Ca-Hf co-doped wurtzite Al0.67Sc0.33N with 2.08% Ca and 2.08% Hf on the cation sites, zero stress, single Al30Sc16HfCaN48 SQS, homogeneous polarization switching via the nonpolar h-BN-like phase; r2SCAN+rVV10; cell volume per cation at the saddle point: 22.44 Å³; saddle-point c/a ratio: 1.292; calculated electronic band gap (at the transition state): 2.1 eV
amorphous ternary oxide containing gallium and zinc in a mole ratio of 1 to 5, 13 non-hydroxyl O atoms (those within 4 Å of the defect) at interstitial H (charge -1; as a hydroxyl; nearest metals Zn at 2.4 Å, Zn at 2.4 Å, Zn at 2.4 Å, Ga at 2.9 Å and Zn at 2.9 Å); r2SCAN (remark: not checked against measurements; a learned potential made the glass; metals trap two of the electrons, and in HSE06 such forms are almost never as stable as charge +1; without the cell's charged background, about 0.2 eV higher per unit of positive charge); average initial-state O 1s core-level binding energy shift relative to the same atoms in the defect-free structure: 0.08 eV
freestanding (010)-oriented monoclinic HfO2 (P21/c) thin film with a thickness of 6 cation layers, under +3% biaxial strain, clean surfaces; r2SCAN+rVV10 (remark: not checked against measurements); average bond length of 2-fold coordinated surface O: 2.00 Å; mean Bader charge q_B of μ_2-O at the surface: -1.25 e; average bond length of 4-fold coordinated surface O: 2.25 Å; mean Bader charge q_B of μ_4-O at the surface: -1.38 e
the gas-phase dissociative ionization e⁻ + GeF(NH2)3 → GeF(NH2)2⁺ + NH2 + 2 e⁻; r2SCAN-D4//ωB97X-D3(BJ) (remark: not checked against measurements); thermochemical threshold E_th(0 K): 10.72 eV
gaseous tetramethylethylenediamine (tmeda), C atom (bonded to 2 H, N and C; one of 2 alike), isolated gas-phase molecule; r2SCAN+rVV10; shortest C–H bond: 1.09 Å; max. C-H bond distance: 1.11 Å; bond length d(C-N): 1.46 Å; interatomic distance between bonded C atoms: 1.52 Å
AB-type thermal ALD process for Ru on Ru(0001) (A = Ru(acac)2(CO)2, B = B2H6), doses: 10 Pa for 2 s then 100 Pa for 10 s, with 5 s purges, acac: acetylacetonate; a mean-field microkinetic model on r2SCAN+rVV10//rev-vdW-DF2 (worse than guessing on published processes) (remark: this model missed its lab check; the model has no sink for the precursor's carbon, so any that stays limits growth; no growth of Ru, with solid B favoured; that may be false, as this functional puts deposition too far uphill); net Ru growth per cycle at 200 °C: 0.00 atoms/nm²; net Ru growth per cycle at 300 °C: 0.00 atoms/nm²; net Ru growth per cycle at 400 °C: 0.00 atoms/nm²
C2H2 adsorbed on the Si-terminated Mo5Si3(110) surface; rev-vdW-DF2; d(C_ads–Si_surf), shortest: 1.86 Å; d(C_ads–Mo_surf), shortest: 2.43 Å; max. C-H bond length (adsorbate): 1.10 Å; C–C bond distance in the adsorbate: 1.40 Å
bond scission of adsorbed SiH2F that gives SiHF* and H* on molybdenum (321); harmonic transition-state theory on RPBE//rev-vdW-DF2; decadic logarithm of the forward rate coefficient in s⁻¹ at 200 °C: 13.0; decadic logarithm of the forward rate coefficient in s⁻¹ at 300 °C: 13.1; decadic logarithm of the forward rate coefficient in s⁻¹ at 400 °C: 13.1; log10 of the site-normalized backward rate constant in s⁻¹ at unit coverages, 300 °C: 9.0
polar orthorhombic (Pca21) HfO2 with Ca on 3.12% of the cation sites and compensating vacancies on 1.56% of the O sites, fully relaxed at zero stress, one Hf31CaO63 special quasirandom structure, uniform switching path that exchanges the polar and spacer layers; r2SCAN (remark: not checked against measurements); energy difference between the reversed and initial states at fixed dopant positions: 16.9 meV per formula unit; switched charge density along c divided by two (P_s): 48.3 μC cm⁻²
dissociation of an isolated IrF5 molecule into IrF4 and F⁻ upon capture of a free electron; CCSD(T)//ωB97X-D3(BJ) (remark: not checked against measurements; includes a large, rough spin-orbit shift); thermochemical threshold E_th(0 K): -1.49 eV
amorphous multicomponent oxide with In, Ga and Zn cations in a mole ratio of 1:3:6, Zn atom (bonded to 4 O; 3.36 Å from the defect) at an O vacancy holding two H (charge 0; as two H on metals; the missing O was bonded to 1 Ga and 3 Zn; nearest metals Zn at 2.0 Å, Zn at 2.1 Å, Ga at 2.6 Å, Zn at 2.8 Å and Zn at 3.3 Å); r2SCAN (remark: not checked against measurements; a learned potential made the glass; with the core hole its sign may differ); initial-state chemical shift of the Zn 1s binding energy from its mean in the defect-free film: 0.45 eV; ΔE_B(Zn 1s, initial state) with respect to the same site in the defect-free cell: 0.08 eV
polar orthorhombic (Pca21) Hf0.5Zr0.5O2 with Mg on 3.12% of the cation sites and compensating vacancies on 1.56% of the O sites, (111)-oriented film at +1% epitaxial strain, biaxial, one Zr16Hf15MgO63 special quasirandom structure, uniform switching through the t-phase; HSE06 on r2SCAN+rVV10 geometries (remark: the tetragonal structure is distorted); calculated electronic band gap (at the transition state): 5.7 eV
LuNiC2 (Amm2), structure optimized with r2SCAN, axes chosen so that c > b > a; HSE06 (remark: the lattice has imaginary phonons at 295 K in one or more functionals); ρλ along the a axis at constant λ: 9.72 ×10⁻¹⁶ Ω m²; (ρ₀λ)_b, constant mean free path: 37.2 ×10⁻¹⁶ Ω m²; ρ₀λ product along c (constant mean free path approximation): 112 ×10⁻¹⁶ Ω m²; constant-mean-free-path ρλ (harmonic mean over the three principal axes): 21.6 ×10⁻¹⁶ Ω m²
amorphous Al2O3 surface at a coverage of 7.2 OH per nm², C atom (bonded to 3 H and Si; one of 3 alike) of intact adsorbed SiMe3(OEt), adsorbed at a surface density of 0.90 × 10¹⁴ per cm²; PBEsol ΔSCF on r2SCAN+rVV10 geometries (remark: its lab check passed, but had no case like this; one small patch, and a learned potential made the glass; the surface is metastable, as it has a lower form); C 1s binding energy (referenced to the vacuum level of the adsorbate-free surface, calibrated to one measured line): 289.79 eV
gas-phase reaction AlCl2(NEtMe) → AlCl2 + NEtMe; PBE0-D3(BJ); d_reactant(Al-N), leaving ligand: 1.752 Å; total Wiberg-Mayer bond index to the leaving ligand: 0.91; relaxed stretching force constant of the bond being broken: 421 N/m; q_Bader(LG), reactant (LG = leaving group): -0.76 e; electronic dissociation energy with fragments kept at their geometries in the reactant: 387 kJ/mol
gas-phase PCl2(SH) fragmenting into PCl(SH) and atomic chlorine; ωB97M-V//ωB97X-D3(BJ) (remark: not checked against measurements); bond dissociation energy at 0 K: 3.30 eV